Simulation summary

Calculations on As1 Cs1 Ga1 H1 [P3m1] with DFT (PBEsol) yield a Hill-averaged shear modulus G_H of 21.45 GPa, a modulus of elasticity (Hill average) of 53.17 GPa, a stiffness matrix element C11 of 79.22 GPa, a stiffness matrix element C12 of 21.75 GPa and a stiffness matrix element C13 of 18.23 GPa. With PET-OMat-S (machine-learned potential), we obtain for MgCdSnS3 [P3m1] a stiffness matrix element C44 of 29.94 GPa, a Poisson's ratio (Voigt–Reuss–Hill average) of 0.301, a longitudinal acoustic velocity (polycrystalline average) of 4.752 km s⁻¹, a transverse elastic wave velocity in the polycrystal of 2.536 km s⁻¹ and a Debye temperature (elastic) of 304.2 K. In the lab, ZnSe0.5Te0.5 (alloy, F-43m) shows a band gap of 2.3 eV. With GLLB-SC, we obtain for Zn2SeTe [R3m] a calculated VBM–CBM gap of 1.1 eV. Calculations on KMgAgTe2 (potassium magnesium silver telluride) [I-4m2] with DFT (PBEsol) yield an atomic volume of 30 Å³/atom.